First-principles data

Mo_1 on Zr(0001) by DFT (PBEsol) (remark: the same calculation in r2SCAN+rVV10 missed its lab check on barriers; functionals disagree on its spin) → adatom–substrate atom exchange barrier 0.321 eV